Calculated properties

keatite (SiO2), Zn dopant on a Si site (site 1 of 2), 1 in 12; N12; total spin magnetic moment of the cell 2 μ_B; maximum site-projected spin moment 0.377 μ_B
rhombohedral SrLa3MgIn3 (R3m); r2SCAN meta-GGA; volume per atom 31.9 A^3/atom
In2PSb, slab cut parallel to the (110) plane, about 9 Å thick; HISS; calculated direct gap Eg,dir 1.935 eV
hexagonal Zr3Co2PdAl3 (P-62m), (10-10) slab, 18.0 Å film; OFR2; mean density of states in a window of roughly ±0.2 eV centred on EF 0.722 states/eV per atom
triclinic Al2SnI2Br4 (P1); DFT-LDA (remark: doubtful: it includes the strain energy of another functional's geometry); enthalpy of mixing ΔH_mix from the R3 end members Al2SnI6 and Al2SnBr6 1.477 meV per atom
monoclinic La6AsP2Se3 (C2/m), neutral P on the Se site (site 1 of 2), 36-atom cell; DFT (PBEsol); mean density of states in a window of roughly ±0.4 eV centred on EF 0.367 states/eV per atom
SrCu2B2O6 (I4/mcm); N12 (remark: not the ground state; doubtful); calculated largest gap near EF 1.678 eV
paramontroseite VO2, (100) slab, 13.9 Å film; HSE06 hybrid DFT; calculated bandgap energy 0.00 eV; vs experiment: bulk VO2 (P21/c): band gap 0.6 eV
cubic Cs2LiYI6 (Fm-3m), neutral Li vacancy defect, 40-atom cell; DFT (PBEsol) (remark: doubtful); total spin magnetic moment of the cell 0.432 μ_B; maximum site-projected spin moment 0.032 μ_B
triclinic GaPO2S2 (P1), I dopant on a S site (site 1 of 2), 1 in 12; optB86b-vdW (remark: doubtful: it includes the strain energy of another functional's geometry); substitution energy 1.82 eV
Ag3Zn4Al4 (P-1), (100) surface, 4.7 Å film; r2SCAN+SOC; mean density of states in a window of roughly ±0.2 eV centred on EF 0.341 states/eV per atom
Fr4OCl2, slab cut parallel to the (100) plane, about 14 Å thick (on the ordered crystal's own axes); HSE06 hybrid DFT; calculated bandgap energy 1.34 eV